Calculated properties

Ca3MgF8 in Pm-3m was studied in HSE06 (remark: doubtful: the cell and its end members may not have kept one structure), where its energy of mixing from CaF2 and MgF2 in the Fm-3m structure equals 35.65 meV/atom.

Within r2SCAN+SOC, the (100) surface of Ga4Ti2Ca in I4/mmm (3.4 Å film) is found to have a work function of 4.52 eV.

The neutral nitrogen interstitial in BiPdSe in P3m1 (27-atom cell, from the pure elements) was studied in r2SCAN, where its defect formation energy equals 1.93 eV.

Bismuth replacing tellurium (site 1 of 2) in TiTe2 (titanium(IV) telluride) in P6_3mc (1 in 16) was studied in LDA, where its substitution energy equals 1.25 eV.

The (110) surface of BiAu2Mg in P4/mmm (4.8 Å film) was studied in BEEF-vdW, where its work function equals 4.04 eV.

Within r2SCAN, the (11-20) surface of Mg4Pd2GaAl in P-6m2 (4.4 Å film) is found to have a surface energy of 1.12 J/m2.

Within BEEF-vdW, a slab cut parallel to the (100) plane of Al2Ba3GeSi (about 11 Å thick (on the ordered crystal's own axes), with Zn for the outermost Al) is found to have a calculated band gap of 0.00 eV.

Within r2SCAN+rVV10, a neutral Mn-on-I antisite in Mn2GeI6 in P-31m (27-atom cell) (remark: not the ground state) is found to have a net spin moment of the cell of 32 μB and a largest spin moment on one atom of 4.611 μB.